DFT results

Within r²SCAN, the (100) surface of InAlAsSb (Pmn21) (19.5 Å film) is found to have a surface energy of 0.5 J/m².
Pb7SnSe8 (P-1) was studied in HSE, where its lattice constant a equals 4.350 Å, its b equals 9.729 Å and its lattice constant c equals 11.51 Å.
A (11-20) slab of SrPtGa (#187) (8.6 Å thick) was studied in HSE (remark: doubtful), where its density of electronic states g(E) within roughly 0.2 eV on either side of the Fermi level equals 0.386 states/eV per atom.
A tin substitutional on silicon in Sc₃PdAl₃Si₂ (#157) (on 1 of 6 sublattice sites) was studied in r²SCAN, where its substitutional energy equals 0.8 eV.
Within HSE06+D3(BJ), Ta₂ZnBr₆ (#12) (remark: doubtful: the average over energy may be far from the value at the Fermi level itself, and can even change the other way) is found to have a density of electronic states g(E) within roughly 0.4 eV on either side of the Fermi level of 0.260 states/eV per atom.
Within HSE12s, Y6TaO12 (R-3) is found to have a density of electronic states g(E) within roughly 0.4 eV on either side of the Fermi level of 0.447 states/eV per atom.
Within PBE0+SOC, an antimony substitutional on phosphorus in LiAuP₂ (#12) (3.12% Sb-doped) (remark: doubtful: the cell isn't fully relaxed) is found to have a theoretical largest eigenvalue gap in the neighborhood of the Fermi level of 1.505 eV and a theoretical energy gap between occupied and unoccupied states of 1.505 eV.
Within r²SCAN, Cd₄Zn₂S₃Se₃ (#8) is found to have a lattice constant a of 15.36 Å, a b of 4.112 Å and a lattice constant c of 9.848 Å.
The (101) surface of Sc5ZrIn4 (P4/mmm) (9.7 Å film) was studied in GGA-PBEsol, where its work function φ equals 3.6 eV.
A (1 0 0) slab of CaCo₂BP (#107) (3.6 Å thick) was studied in v2-sregTM, where its work function φ equals 3.5 eV.
In₂Al₂PSb₃ (#8) was studied in BEEF-vdW (remark: doubtful: the gap is so narrow that the bands may be inverted), where its me* equals 0.06 m_e.
A (10-10) slab of MnIr₃Al₂ (#164) (14.7 Å thick) was studied in GGA-PBEsol, where its magnetic moment equals 0.6 Bohr magnetons per atom.
Within r²SCAN, a (0 1 0) slab of Lu₂S₂Te (#71) (5.2 Å thick) is found to have an ionization potential of 5.9 eV.
Within HSE, CsTlCu2Ti2Se6 (Pm) (remark: doubtful: it includes the strain energy of another functional's geometry) is found to have a ΔE_mix vs. P21/m TlCuTiSe₃ and P21/m CsCuTiSe₃ of 6.702 meV atom⁻¹.
Within EAM (force field), a (0001) slab of Ti₃W₄ (#166) (6.3 Å thick) is found to have a surface energy of 3.5 J/m².
Within DFT-LDA, Cu₃Au₂Sn (#5) (remark: doubtful) is found to have a ΔE_mix vs. R32 Au₅Sn and R32 Cu₅Sn of -8.300 meV atom⁻¹.